Task: estimate the ωB97M-V/SMD//B3LYP-D4 result for the aqueous oxidation of the Si-Si bond of Si(SiH3)(OH)2-SiH3 (a cluster model of silicon) by HOCl (3 further explicit waters, etchant at 1 mol/L, an alternative to the lowest path found, multistep oxidation) (remark: this method missed its lab check; only the oxidant's O transfer was searched, and its Cl transfer may be much faster).
Answer: Gibbs energy barrier at 25 °C (largest rise from the reactants or any minimum reached first) 86.8 kJ/mol